DFT results

the reaction Ru(PhEt)(chd)* → Ru(cyclo[C(CHCH3)CHCHCHCHCH])(chd)* + H* on Ru(0001) precovered with 7.5 O per nm², 1.59 nm² cell, PhEt: ethylbenzene, chd: 1,3-cyclohexadiene by harmonic transition-state theory on r2SCAN+rVV10//rev-vdW-DF2 (remark: the same calculation in rev-vdW-DF2 missed its lab check on clean surfaces' barriers; may be too fast, as any rise to the separated fragments isn't counted) → log10 of the forward rate constant in s⁻¹ (200 °C) 9.9, log10 of the forward rate constant in s⁻¹ (300 °C) 10.4, log10 of the forward rate constant in s⁻¹ (400 °C) 10.8
HfO2(-111) (monoclinic, hydroxylated, terminal OH 2.3/nm², bridging OH 2.3/nm²), band of the bend of NH bonded to C and Hf (mixed with the bend of CH bonded to two C; C-C stretch of CH bonded to two C; the higher in wavenumber of 2 such; one mode per cell) at the reacting site after the step OH* + aniline → NHPh* + H2O, cell area 1.3 nm² by r2SCAN+rVV10 (remark: the product may have lower forms) → share of the named motion in the band 65 %
a free-standing (011) film of 8 cation layers cut from polar orthorhombic (Pca21) ZrO2, polar axis c, with 4 H2O taken up on each face per 38 Å² cell by r2SCAN+rVV10 (remark: this method missed its lab check; includes the effect of the field from its faces' net charge; rough, as the bare film leaves this phase) → energy change from the bare film (per H2O taken up, negative if favorable) -1.116 eV
oxygen vacancy in amorphous In–Ga–O (In:Ga = 1:1), realization no. 6 of the 180-atom cell by HSE06 + transition-state theory with r2SCAN prefactors (remark: a learned potential made the glass; not checked against measurements) → log10 of the defect's diffusivity in cm²/s (charge +2, at 100 °C) -19.5, log10 of the defect's diffusivity in cm²/s (charge +2, at 200 °C) -15.4, log10 of the defect's diffusivity in cm²/s (charge +2, at 300 °C) -12.7, log10 of the defect's diffusivity in cm²/s (charge +2, at 400 °C) -10.9
polar Pca2₁ phase of Hf0.5Zr0.5O2 with 3.12 cat.% Ba and compensating vacancies on 1.56% of O sites, stress-free boundary conditions, one quasirandom Zr16Hf15BaO63 simulation cell, whole-cell polarization switching that swaps polar and spacer layers by DFT-r2SCAN (remark: not checked against measurements) → switching barrier 61.9 meV per formula unit, energy of the reversed state relative to the start, with the dopants left in place 24.7 meV per formula unit, spontaneous polarization (half the charge switched along c) 46.8 μC/cm²
La7Pt3 [P6_3mc] by DFT-r2SCAN → lattice constant a 10.349 Å, lattice constant c 6.620 Å
Ta2P [Pnnm] by RPBE//rev-vdW-DF2 (remark: not checked against measurements) → energy of formation (from solid Ta and black phosphorus) -0.73 eV/atom
Si(100)-(2×1), with one H on each dimer atom, surface Si atom (bonded to 3 Si, and to Hf of the adsorbate; 0.2 Å above the adsorbate-free surface's top heavy atom) beside the adsorbed product of the step Si-H* + Hf(NEt2)4 → Si-Hf(NEt2)3* + HNEt2, coverage 0.85 per nm² by r2SCAN+rVV10 (remark: the product may have lower forms) → shortest bond length Si-Si 2.38 Å, longest bond length Si-Si 2.43 Å, bond length Si-Hf (to the adsorbate) 2.83 Å
clean C54-TiSi2(001) slab, C atom (in C8H24N4Ta; bonded to 3 H and N; one of 7 alike) of reacted Ta(NMe2)5 (split into C8H24N4Ta (on Si and Ti) and C2H6N (on Ti)), θ = 0.64 nm⁻² by r2SCAN ΔSCF on r2SCAN+rVV10 geometries (remark: its lab check passed, but had no case like this; the thin slab distorts; the surface is metastable, as it has a lower form; other products may be lower) → core-level C 1s binding energy (from the Fermi level, calibrated to one measured line) 285.58 eV
Si at the coincidence interface of Ru(0001) with Al-terminated α-Al2O3(0001), one solute atom per 0.76 nm², matched at 3:1 surface cells, rotated by 30°, Al2O3 strained by -1.6% and -1.6% by DFT-r2SCAN (remark: not checked against measurements; an idealized interface, with no sites tried inside the Al2O3; the cell's two interfaces act on each other across the thin layer) → free-surface segregation energy from a substitutional site in bulk Ru (negative if bound) (solute on the Ru fracture surface) -1.17 eV
metal–ferroelectric–metal stack (P4mm KNbO3 (001) film, TiN (001) electrodes, short-circuited), 17 cation planes thick, ending in NbO2, rock-salt TiN strained to fit the film, abrupt single-domain model by PBEsol on r2SCAN+rVV10 geometries (remark: the same calculation in r2SCAN+rVV10 missed its lab check; the electrode is strained by up to 6.0%; sensitive to the k-mesh; carriers spilled into the film in r2SCAN+rVV10, so barriers and fields reflect a pinned band edge, not the interface; includes any change in the interface's bonding) → change in the electron barrier on polarization switching (pointing away from the electrode minus toward it) 0.02 eV
NH2/NH-terminated amorphous Si3N4 (4.3 NH2/nm², 4.3 NH/nm²), reaction RuO4 → RuO4* (in which the surface's Si-N bond parts) at a full inhibitor layer of 1,2,4-triazole (bound by triazole + NH2* → C2H2N3* + NH3; 3.4 per nm²), 1.16 nm² supercell by HSE06-D3(BJ)//r2SCAN+rVV10 (remark: not checked against measurements; a structure isn't fully relaxed; from a constrained structure, not a true saddle; its edge-sharing tetrahedra may be unusually reactive; one patch of a glass that a learned potential made; the slab has a lower form) → transition-state energy (relative to the separated reactants) 2.14 eV, activation barrier (from the adsorbed state) 2.78 eV, shift of the transition-state energy by the inhibitor (inhibited less uninhibited surface, each at its best site) 1.59 eV
gaseous Fe(CO), name: carbonyliron by ωB97M-V//ωB97X-D3(BJ) (remark: the triplet is spin-contaminated, so the true gap may differ much; a ground state's spin is unsure; the neutral has a lower form) → electronic energy of the triplet relative to the quintet -0.18 eV
gas-phase reaction Zn(NMe2)2 + H2O → Zn(NMe2)(OH) + HNMe2 by transition-state theory on PBE0-D3(BJ) (remark: not checked against measurements; the saddle lies below the separated products; the reactants first form a complex; the barrier from the reactants' complex may be much higher) → log10 of the rate per molecule in s⁻¹ under 100 Pa of the co-reactant (200 °C) 6.0, log10 of the rate per molecule in s⁻¹ under 100 Pa of the co-reactant (300 °C) 5.5, log10 of the rate per molecule in s⁻¹ under 100 Pa of the co-reactant (400 °C) 5.1
Al–Ni pair (neutral atoms, isolated), different orbitals for different spins, lowest state found by scalar-relativistic Hartree-Fock (remark: unlike r2SCAN's) → net number of unpaired spins (0.9 Å apart) 3, net number of unpaired spins (1 Å apart) 3, net number of unpaired spins (1.3 Å apart) 3, net number of unpaired spins (1.4 Å apart) 3, net number of unpaired spins (1.5 Å apart) 3, net number of unpaired spins (1.6 Å apart) 3
gas-phase reaction MoO2(acac)2 → MoO2(acac) + acac, acac: acetylacetonate by RPBE//PBE0-D3(BJ) (remark: not checked against measurements) → reaction enthalpy at 298 K 245.5 kJ/mol
amorphous SiO2 with 4.1 OH per nm², C atom (in C7H8OSi; bonded to H and 2 C; one of 5 alike) of the adsorbed product of the step O-H* + O-SiPh(OMe)2* → (O)2SiPh(OMe)* + MeOH (earlier: SiPh(OMe)3 binds at O-H and loses OMe as MeOH), coverage 0.69 per nm² by r2SCAN ΔSCF on r2SCAN+rVV10 geometries (remark: its lab check passed, but had no case like this; one small patch, and a learned potential made the glass; the surface is metastable, as it has a lower form; the product may have lower forms) → core-level C 1s binding energy (from the vacuum level of the adsorbate-free surface, calibrated to one measured line) 290.30 eV
SiCl2N(C(CH3)(NCH3))(CH3)* → Me-amd* + SiCl2* on the Ru/Si-terminated (110) surface of CsCl-type RuSi, Me-amd: N,N'-dimethylacetamidinate by harmonic transition-state theory on optB88-vdW//rev-vdW-DF2 (remark: the same calculation in rev-vdW-DF2 missed its lab check on barriers) → log10 of the forward rate constant in s⁻¹ (200 °C) 8.2, log10 of the forward rate constant in s⁻¹ (300 °C) 9.0, log10 of the forward rate constant in s⁻¹ (400 °C) 9.5
clean (100) surface of germanium with buckled dimers in a p(2×2) arrangement, recoil ejection of Ge from the surface, kick along the outward normal to the Ge atom, which has 3 Ge-Ge bonds to the surface and is outermost, 1.28 nm² cell at 0 K by r2SCAN molecular dynamics (remark: this method missed its lab check on differences between elements' cohesive energies; from the kinematics of one elastic head-on hit from behind, so not a sputtering threshold) → minimum He ion energy to give the threshold recoil 33.1 eV, minimum Ne ion energy to give the threshold recoil 9.62 eV, minimum Ar ion energy to give the threshold recoil 7.15 eV, minimum Kr ion energy to give the threshold recoil 6.58 eV, minimum Xe ion energy to give the threshold recoil 7.13 eV, minimum electron energy to give the threshold recoil 184 keV
clean Mo(110), full inhibitor layer of hexanethiol (bound by HexSH → C6H13* + S* + ½ H2), lateral cell area 1.54 nm², 2.6 molecules per square nanometre by RPBE//r2SCAN+rVV10 (remark: r2SCAN+rVV10 missed its lab check on layers' densities and losses; the first product reacted further; this form may be reached only by further steps) → mean reaction energy per molecule -2.43 eV, reaction energy of putting back the most weakly held molecule -2.24 eV
bare Pnma-NiSi(010) (shortest cell edge along b), surface Ni atom (bonded to H and 5 Si, and to Ge of the adsorbate; 0.2 Å above the adsorbate-free surface's top heavy atom) beside reacted GeH4 (split into GeH3 (on Ni and Si) and H (on Si)), θ = 0.89 nm⁻² by PBEsol ΔSCF on r2SCAN+rVV10 geometries (remark: its lab check passed, but had no case like this; the thin slab distorts; the surface is metastable, as it has a lower form; its calibration, in a metal, may not carry over; other products may be lower) → core-level Ni 2p3/2 binding energy (from the Fermi level, calibrated to one measured line) 853.11 eV
reaction Ir(EtCp)(chd)(g) + 13 NH3(g) → Ir(s) + 13 HCN(g) + 43/2 H2(g), chd: 1,3-cyclohexadiene by r2SCAN+rVV10//rev-vdW-DF2 (remark: this method missed its lab check, putting depositions too far uphill) → electronic reaction energy 30.72 eV, reaction free energy with each gas at 1 bar (200 °C) 12.48 eV, reaction free energy with each gas at 1 bar (300 °C) 9.72 eV, reaction free energy with each gas at 1 bar (400 °C) 6.90 eV
amorphous In-Ga-Zn oxide (In:Ga:Zn = 1:1:2), O atom (bonded to 1 In, 1 Ga and 1 Zn; 2.73 Å from the defect) at interstitial H (charge +1; as a hydroxyl; nearest metals Zn at 2.2 Å, Zn at 2.5 Å, In at 2.6 Å, In at 2.8 Å and In at 2.8 Å) by DFT-r2SCAN (remark: such values missed their lab check; a learned potential made the glass) → quadrupole coupling C_Q of ¹⁷O 4.21 MHz, field-gradient asymmetry η 0.26
rhodium metal (Rh) [Fm-3m], H_i diffusion, quantum tunnelling not included by RPBE + harmonic transition-state theory on rescaled r2SCAN geometries and vibrations (remark: the same calculation in r2SCAN missed its lab check on activation energies) → log10 of the diffusivity in m²/s (100 °C) -12.4, log10 of the diffusivity in m²/s (400 °C) -9.7, log10 of the diffusivity in m²/s (800 °C) -8.5, activation energy of diffusion (Arrhenius slope at 400 °C) 0.44 eV, log10 of the diffusion prefactor D0 in m²/s (400 °C) -6.4
a single Al adatom on Al(111) with Si in a quarter of its top layer by r2SCAN+rVV10 (remark: not checked against measurements; the added element's arrangement is assumed) → hopping diffusion barrier in the easiest direction 0.302 eV, barrier for exchange with a surface atom 0.577 eV
gas-phase EI fragmentation pathway WHCl2 + e⁻ → WHCl + Cl⁺ + 2e⁻ by ωB97M-V//ωB97X-D3(BJ) (remark: not checked against measurements) → thermochemical threshold energy at 0 K 17.51 eV
gas-phase dissociative electron attachment e⁻ + Ge(OH)(OiPr) → Ge(OH)⁻ + OiPr by r2SCAN-D4//ωB97X-D3(BJ) (remark: not checked against measurements) → thermochemical threshold energy at 0 K 3.17 eV
TiSi [Pnma], Si vacancy by PBEsol + transition-state theory with r2SCAN vibrations (remark: the same calculation in r2SCAN missed its lab check on diffusion in compounds) → log10 of the defect's own diffusion coefficient in cm²/s at 300 °C (along b) -8.5
TiCl4* + AlH2* ⟶ AlH2Cl* + TiCl3* step at the Al-terminated γ-TiAl (110) slab by harmonic transition-state theory on rev-vdW-DF2 (remark: this method missed its lab check on barriers; a bond is so stretched that an adsorbate may be little more than its pieces) → log10 of the backward rate constant in s⁻¹ (300 °C, per site at unit coverages) 8.8
rutile TiO2, single-domain P42/mnm phase at 0 K, (001) thin film with +0.5% in-plane biaxial strain, axes as in undistorted rutile, a ≤ b, strain held fixed by DFT (LDA) (remark: the same calculation in r2SCAN+rVV10 missed its lab check; undoped rutile TiO2 comes out much too soft) → permittivity between fields of ±1 MV/cm (normal to the film) 298, polarization induced by 1 MV/cm (normal to the film) 26.33 μC/cm², energy density stored at 1 MV/cm (normal to the film) 11.36 J/cm³
cleavage of the SiF2–NCO bond in gas-phase SiF2(NCO) by ωB97M-V//ωB97X-D3(BJ) (remark: not checked against measurements) → bond dissociation energy at 0 K 2.77 eV
cubic zinc sulphide, S_Zn, charge -1, C1 symmetry, local vibrational mode: the only one, mainly a stretch of S-S by PBEsol at r2SCAN's lattice (remark: may depend on the cell's size and k-points) → harmonic wavenumber 383 cm-1